Task: estimate the transition-state theory on r2SCAN+rVV10 (no better than guessing on published processes) result for the initial uptake of tetrakis(dimethylamido)hafnium after the inhibitor N,N-dimethylaniline (100 Pa; a full layer wherever it stays) on bare W(110) as against amorphous HfO2 with 6.7 × 10¹⁴ OH/cm² (precursor pressure at the surface 10 Pa) (remark: this method missed its lab check on sticking probabilities; first steps on ideal surfaces, not a film's selectivity; one patch of a glass that a learned potential made; this approach missed its lab check on selectivity; uptake on W(110) is rough).
Answer: log10 of the ratio of the uptake rate on W(110) to that on HfO2 at 150 °C -15.0, log10 of the ratio of the uptake rate on W(110) to that on HfO2 at 250 °C -14.2 and log10 of the ratio of the uptake rate on W(110) to that on HfO2 at 350 °C -13.6